Computed values

When ScNiBe2 (space group Cmcm) is calculated with DFT-PBE, the ρ_calc is 3.99 g/cm³, the cohesive energy per atom is 4.35 eV/atom and the D(EF) is 0.54 per eV per atom.